Computed values

Formula  System  Functional  Remark  Quadrupole coupling constant C_Q of ¹¹⁵In [MHz]  Quadrupolar asymmetry
indium gallium oxide (amorphous, 1 In per 2 Ga)  In atom (with a share of the trapped electrons; neighbours O at 2.08, 2.23, 2.41 and 2.51 Å; nearest metal Ga at 2.69 Å; 1.58 Å from the defect) at an O vacancy holding one H (charge -1; as H on metal; the missing O was bonded to 1 In and 2 Ga; nearest metals Ga at 1.5 Å, In at 1.6 Å, Ga at 2.3 Å, Ga at 3.3 Å and In at 3.4 Å)  LAK on r²SCAN geometries  such values missed their lab check, which had only other elements; a learned potential made the glass; metals trap two of the electrons, and in HSE06 such forms are almost never as stable as charge +1; the sign means little, as η is near 1  326  0.96